We ran DFT-r2SCAN on Ca1 Ir2 Si1 (space group I41/amd) and found that its density is 10.41 g/cm³, its energy above competing phases is 12 meV/atom, its cohesive energy is 6.08 eV/atom and its states at Fermi level is 0.36 per eV per atom.

When Ag1 Au1 O2 (space group P21/c) is calculated with DFT-r2SCAN, the formation energy is -0.22 eV per atom.

When Bi2 Se6 Sr3 (space group R-3m) is calculated with HSE06+D3, the volume is 28.3 Å³ per atom.

When Ge1 Ru1 Sr1 (space group P4/nmm) is calculated with r2SCAN+rVV10, the volume is 22.8 Å³ per atom.